First-principles data

At the PBE0-D3(BJ)//ωB97X-D3(BJ) level, the gas-phase dissociative ionization e⁻ + ZnMe(NHMe) → Zn(NHMe)⁺ + CH3 + 2 e⁻ (remark: not checked against measurements; a ground state's spin is unsure) shows a thermodynamic threshold energy at 0 K of 10.77 eV.

At the LAK on r2SCAN geometries level, a Ga atom (neighbours O at 1.82, 1.87 and 1.90 Å; nearest metal Ga at 2.99 Å; 2.2 Å from the defect) with the most spin in its sphere at interstitial H (charge 0; as a hydroxyl; nearest metals Ga at 2.2 Å, Ga at 2.6 Å, Ga at 2.7 Å, Ga at 2.7 Å and Ga at 2.7 Å) in amorphous Ga2O3 (remark: a learned potential made the glass; this form is never the stable one in HSE06) shows a N_s↑ − N_s↓ in the atom's PAW sphere of 0.170 electrons, an on-site p spin magnetisation within the PAW radius of 0.142 electrons and a spin-up minus spin-down d occupation in the atom's PAW sphere of 0.000 electrons.

At the DFT-PBEsol level, polar orthorhombic (Pca21) Hf0.5Zr0.5O2 with Bi on 12.5% of the cation sites and compensating vacancies on 3.12% of the O sites (stress-free, one quasi-random Hf14Zr14Bi4O62 cell) (remark: not checked against measurements) shows a tr(ε_∞)/3 of 5.53.

According to DFT (LDA), wurtzite AlN alloyed with Ca and Zr at 8.33% and 8.33% of the cation sites, respectively ((0001) film, -1% epitaxial strain, one Al40Ca4Zr4N48 SQS supercell, single-domain state) (remark: the same calculation in r2SCAN+rVV10 missed its lab check) has an effective thin-film piezoelectric coefficient d33,f (substrate-clamped, along the surface normal) of 5.59 pm/V.

At the DFT (r2SCAN) level, an O atom (bonded to 1 In, 1 Ga and 1 Zn; 2.55 Å from the defect) at an O vacancy holding two H (charge 0; as two H on metals; the missing O was bonded to 2 In and 1 Zn; nearest metals In at 2.0 Å, Zn at 2.3 Å, In at 2.4 Å, Ga at 2.8 Å and Ga at 3.4 Å) in amorphous multicomponent oxide with In, Ga and Zn cations in a mole ratio of 3:2:1 (remark: such values missed their lab check; a learned potential made the glass) shows a ¹⁷O QCC (C_Q) of 5.52 MHz and a η_Q of 0.07.

At the DFT (r2SCAN) level, (O2)_i in a-InGaO (In:Ga = 2:1) (charge -1, as a superoxide ion, with O bonded to Ga at 2.15 Å, In at 2.27 Å, and O bonded to In at 2.42 Å) (remark: a learned potential made the glass) shows a r(O–O) of 1.328 Å, an ω_max of the defect (harmonic, host fixed) of 1137 cm⁻¹ and a mean Bader charge on those oxygen atoms of -0.43 e.

According to r2SCAN + defect scattering theory, a Mg_Ru center in Al3 Ru2 [I4/mmm] (remark: not checked against measurements) has a Tr(Δρ_0)/(3c) (c → 0) of 31.8 μΩ cm per at.%, a residual resistivity increase per at.% of defects along [100], dilute limit of 20.8 μΩ cm per at.% and a dilute-limit defect resistivity per at.% for current along c of 53.8 μΩ cm per at.%.

According to DFT (r2SCAN), an O atom (bonded to 1 In and 3 Zn at 1.98 to 2.21 Å) in amorphous InGaZnO4 (defect-free, quenched sample 5) (remark: such values missed their lab check; a learned potential made the glass) has a ¹⁷O QCC (C_Q) of 4.08 MHz and a η_Q of 0.45.

At the transition-state theory on optB88-vdW//r2SCAN+rVV10 level, the reaction Mo(NtBu)2(NMe2)2 → Mo(NtBu)(NMe2)2* + NtBu* (Mo(NtBu)2(NMe2)2 = bis(tert-butylimido)bis(dimethylamido)molybdenum) at a full inhibitor layer of butylphosphonic acid (bound by BuPO3H2 → PC4H10O3* + ½ H2; 5.4 per nm²) on W (110), bare (1.48 nm² periodic slab, gas held at 10 Pa) (remark: not checked against measurements; a structure isn't fully relaxed; a surface atom is drawn up, over an unknown barrier; from a constrained structure, not a true saddle; its electronic state is in doubt; the final products' energy is unknown; the inhibitors move aside, over an unknown barrier; the top may be a constrained point on the way into the layer; with estimated vibrations) shows a log10 of the net turnover frequency in s⁻¹ at 150 °C, neglecting competing reactions of -124.0, a log10 of the net turnover frequency in s⁻¹ at 250 °C, neglecting competing reactions of -101.6 and a log10 of the net turnover frequency in s⁻¹ at 350 °C, neglecting competing reactions of -86.3.

According to r2SCAN+rVV10, a threefold-coordinated Ga with a dangling bond, bonded to two As and one O, near the interface of Al2O3 on the Ga-terminated GaAs(001) surface (0.8 Å into the GaAs from interface 1, the upper cation-terminated (001) face of GaAs against Al2O3, total charge 0, reaction: Ga• + HF → Ga-F + H) (remark: one path at one site in one model; the released atom ends up bonded, not free; the start is hardly a minimum; not checked against measurements) has an energy of the initial state with respect to the neutral dangling bond plus free HF of -0.30 eV.

At the hybrid DFT (HSE06) level, interstitial O near the interface of SiO2 on Si(110) (2.0 Å into the Si from interface 1, bonded to 2 Si at charge 0) (remark: one site in one model; shallow levels aren't counted) shows a single stable charge state over the full range of E_F in the Si gap of 0.00 e.

At the r2SCAN-D4//ωB97X-D3(BJ) level, the gas-phase dissociative ionization e⁻ + SnMe3(SiMe3) → SnMe2(SiMe3) + CH3⁺ + 2 e⁻ (remark: not checked against measurements) shows a thermodynamic threshold energy at 0 K of 12.74 eV.

At the r2SCAN+rVV10 level, one triplet O2 molecule in a-Al2SiO5 (at one cell's bottleneck, in a ring of 3 Al, 4 Si and 7 O atoms, centred 1.56 Å from the nearest atom of the undisturbed glass, closest contact O to O 2.28 Å, at the transition state) (remark: a learned potential made the glass; bonds of the glass change; the search can miss sites where the gas takes an electron or reacts) shows a highest harmonic vibrational wavenumber of the guest in the rigid glass of 1570 cm⁻¹, a 2nd highest harmonic frequency from the guest-only partial Hessian of 340 cm⁻¹, an ω_harm of the guest (3rd highest mode, fixed host) of 320 cm⁻¹, a guest harm. vib. freq. (4th highest, glass fixed) of 230 cm⁻¹ and a guest harm. vib. freq. (5th highest, glass fixed) of 160 cm⁻¹.

At the r2SCAN+rVV10 level, the reaction O-H* + Ru(tmm)(CO)3 → O-Ru(CO)3(tmm·H)* (Ru(tmm)(CO)3 = tricarbonyl(trimethylenemethane)ruthenium) at a full inhibitor layer of methanesulfonic acid (bound by MeSO3H + OH* → CH3SO3* + H2O; 3.4 per nm²), less one molecule per cell, on a-SiO2 (4.1 OH/nm²) (supercell area of 1.45 nm²) (remark: not checked against measurements; from a constrained structure, not a true saddle; one patch of a glass that a learned potential made; the slab has a lower form) shows an apparent activation energy relative to the separated reactants of 0.60 eV, a surface reaction barrier starting from the adsorbed state of 1.44 eV and an increase in TS energy caused by the inhibitor, relative to the uninhibited surface, each at its best site of 0.44 eV.

At the transition-state theory on PBE0-D3(BJ) level, the gas-phase reaction CoCp(cod) + H2 → CoH(cod) + CpH (cod: 1,5-cyclooctadiene) (remark: not checked against measurements; the products need a change of spin; oxidative addition wasn't searched) shows a base-10 logarithm of the per-molecule reaction rate in s⁻¹ at 200 °C and p(co-reactant) = 100 Pa of -18.1, a base-10 logarithm of the per-molecule reaction rate in s⁻¹ at 300 °C and p(co-reactant) = 100 Pa of -14.2 and a base-10 logarithm of the per-molecule reaction rate in s⁻¹ at 400 °C and p(co-reactant) = 100 Pa of -11.4.

According to r2SCAN+rVV10, a 5-atom Mo cluster on a free monolayer of MoS2, with one top S in 16 missing (lowest heaped or upright form) has a smallest Mo-Mo separation within the cluster of 2.20 Å, a shortest bond length to surface S of 2.35 Å, a net Bader charge of the cluster of 1.40 e, a sum of the Hirshfeld spin moments of the cluster atoms of 0.0 μ_B and an adhesion energy from a single-point free-cluster reference at the supported geometry (positive if bound) of 8.21 eV.

At the DFT (r2SCAN) level, P substituting for Al at the coincidence interface of RuAl(110) with Si-terminated 3C-SiC(111) (substituting on the most compressed Al site, one solute atom per 1.64 nm², matched at 13:20 surface cells, rotated by 16.1°, SiC strained by 0.8% and -1.3%) (remark: not checked against measurements; an idealized interface, with no sites tried inside the SiC; the host has moments that may be an artifact) shows a bulk-to-segregation-site energy difference for the solute, substitutional in bulk RuAl as reference (negative = exothermic segregation) of 0.02 eV.

At the r2SCAN+rVV10 level, a shorted capacitor of tetragonal (P4mm) KNbO3 (001) between NiO2-ended LaNiO3(001) electrodes (17 cation planes thick, ending in KO, cubic perovskite LaNiO3 strained to fit the film, abrupt single-domain model, planes counted from the interface that the polarization points away from) (remark: not checked against measurements) shows an avg. cation Bader charge, cation plane no. 1 of 0.84 e, an avg. cation Bader charge, cation plane no. 2 of 2.86 e, an avg. cation Bader charge, cation plane no. 3 of 0.83 e, an avg. cation Bader charge, cation plane no. 4 of 2.87 e, an avg. cation Bader charge, cation plane no. 5 of 0.83 e and an avg. cation Bader charge, cation plane no. 6 of 2.86 e.

At the r2SCAN with HSE06 band edges level, a P_In center in bixbyite In2O3 (24d Wyckoff site with 6 oxygen neighbors, average site–O distance 2.19 Å) (remark: a further charge may be stable) shows a maximum stable charge state of 2 e and a minimum stable charge state of 0.00 e.

According to rev-vdW-DF2, Al(CH3)2Cl adsorbed on Al/Co-terminated CoAl(110) precovered with 1.9 (EtCp) per nm² (A = 1.6 nm²) (remark: the program warned about an electronic state; it may split as it lands) has a minimum adsorbate–surface Al–Co distance of 2.45 Å, a nearest-neighbor distance from adsorbate Al to surface Al of 3.04 Å, a minimum adsorbate–surface Cl–Co distance of 2.33 Å, a largest Al-C bond length inside the adsorbate of 2.01 Å and an Al-Cl bond length of the adsorbed species of 2.43 Å.

According to r2SCAN on r2SCAN+rVV10 geometries, a Cl atom (bonded to 3 Mo of the surface) of reacted TaCl5 (split into Cl4Ta (on Mo and O) and Cl (on Mo)) on (110) surface of molybdenum with a 2×1 superstructure of oxygen in threefold hollows at half-monolayer coverage (adsorbate coverage of 0.89 per nm²) (remark: other products may be lower) has a ground-state QTAIM charge of Cl of -0.53 e, a Bader charge on Cl in the core-hole state, including the charge of the hole of -0.03 e and a Bader electron gain ΔN of the adsorbate in response to core ionization (overestimates the transferred charge) of 0.56.

According to HSE06+rVV10 on r2SCAN+rVV10 geometries, single Mn atom on free-standing graphene with a six-atom vacancy (one ring removed) whose 6 edge atoms are each terminated by one F (remark: not checked against measurements; the top is a crossing of two electronic states; a trap on the path costs more to leave) has a through-sheet diffusion barrier from where the atom lands of 1.16 eV.

According to B2GP-PLYP-D3(BJ)//ωB97X-D3(BJ), the gas-phase dissociation SiF(NHMe) → Si(NHMe) + F (remark: not checked against measurements) has a ΔE_diss(0 K) of 6.26 eV.

According to PBE0-D3(BJ)//ωB97X-D3(BJ), the vapor-phase elimination of atomic H from InHBr2 to give InBr2 (remark: not checked against measurements) has a ΔE_diss(0 K) of 2.63 eV.

According to transition-state theory on rev-vdW-DF2//r2SCAN+rVV10, the reaction [C2H3O2]* + HfCp2Cl2 → Cl* + [C2H3O2]Hf(C5H5)2Cl* (HfCp2Cl2 = dichlorobis(cyclopentadienyl)hafnium) at a full inhibitor layer of acetic acid (bound by AcOH + OH* → C2H3O2* + H2O; 6.7 per nm²), less one molecule per cell, on amorphous HfO2 with 6.7 OH per nm² (1.19 nm² cell, gas at 10 Pa) (remark: not checked against measurements; an unconfirmed saddle; one patch of a glass that a learned potential made; with estimated vibrations) has a log10 of the rate constant from the adsorbed state in s⁻¹ at 250 °C of 0.3.

At the r2SCAN+rVV10 level, a shorted capacitor of polar (Pca21) Hf0.5Zr0.5O2 (111) between Ru(0001) electrodes (6 cation planes thick, ordered alloy, hcp Ru strained to fit the film, abrupt single-domain model, polarization counted from cubic fluorite, polarized from bottom to top, with one added O atom in the bottom electrode, one per 45 Å², neutral cell) (remark: not checked against measurements) shows a formation energy of the added O (relative to O2 at 0 K, uncorrected) of 0.27 eV, a ΔN_e (Bader, defect to bottom electrode's own atoms) of -0.81, a ΔN_e (Bader, defect to top electrode's own atoms) of -0.02, a Bader charge of the added O of -0.89 e and a depth of the added O past the electrode's first metal plane of 1.35 Å.

According to r2SCAN+rVV10, single Ga atom on freestanding monolayer 1H-MoS2 with an O_S substitutional defect in the upper face (adsorbed from above, 81-atom sheet supercell) (remark: the spin state depends on the k-mesh) has a HOMO energy relative to the vacuum level on the atom's side of -4.33 eV and a LUMO level, with the atom-side vacuum level as zero of -4.24 eV.

According to optB88-vdW//rev-vdW-DF2, the reaction NH3* → NH2* + H* on Hf/N-terminated HfN(100) (remark: the same calculation in rev-vdW-DF2 missed its lab check; the program warned about an electronic state) has an energy barrier for the surface reaction from the adsorbed initial state of 1.06 eV and an apparent activation energy relative to the gas-phase reactant of -0.05 eV.

At the DFT (r2SCAN) level, C_As–C_As in CuAu-I ordered InGaAs2 (q = +2, mostly random alloy modeled by alternating In/Ga (001) layers) (remark: such values missed their lab check, which had only other elements; one k-point can split like atoms by about 0.3 eV) shows an initial-state shift in In 3d core-electron binding energy (ΔCEBE) from its perfect-crystal value, for a single atom 1.5 Å from the defect center of 1.22 eV, an initial-state shift in In 3d core-electron binding energy (ΔCEBE) from its perfect-crystal value, for a single atom 2.9 Å from the defect center of 1.06 eV, an initial-state shift in Ga 2p core-electron binding energy (ΔCEBE) from its perfect-crystal value, for a single atom 2.9 Å from the defect center of 0.30 eV, an initial-state shift in In 3d core-electron binding energy (ΔCEBE) from its perfect-crystal value, for a single atom 3.4 Å from the defect center of 0.76 eV, an initial-state shift in Ga 2p core-electron binding energy (ΔCEBE) from its perfect-crystal value, for a single atom 3.9 Å from the defect center of 0.12 eV and an initial-state shift in Ga 2p core-electron binding energy (ΔCEBE) from its perfect-crystal value, for a single atom 4.2 Å from the defect center of 0.86 eV.

According to optB88-vdW on rev-vdW-DF2 geometries, an ordered monolayer of the phosphonic acid C18H39O3P (R-PO(OH)2 → RPO3H* + H*, R = octadecyl, H* on a surface anion) on clean monoclinic ZrO2(-111) (grafting density 2.25 molecules/nm², 1 per simulation cell) (remark: not checked against measurements; protons moved, so the layer isn't quite the equation's product) has a per-molecule reaction energy ΔE_r (from the uncoated surface and gaseous reactant, ΔE_r < 0 favorable) of -5.39 eV.

At the r2SCAN+rVV10 level, P21/c ZrO2 with 3.12% of the cations replaced by Sr, charge-balanced by O vacancies at 1.56% site concentration (polar-phase (111) in-plane lattice, ε_∥ = +1%, this phase in its lowest-energy epitaxial orientation, single quasirandom Zr31SrO63 supercell) shows a mean BEC of Sr of 2.70 e, a mean BEC of Zr of 5.29 e and a mean BEC of O of -2.65 e.

According to hybrid DFT (HSE06), Al+Nb co-substituted HfO2 with the tetragonal P42/nmc structure (cation-site fractions: 3.12% Al, 3.12% Nb) (zero pressure, one Hf30AlNbO64 SQS) (remark: not checked against measurements; the tetragonal cell is distorted, and is tetragonal only on average; the cell is held, and may deform if free) has a tr(ε_∞)/3 of 4.34.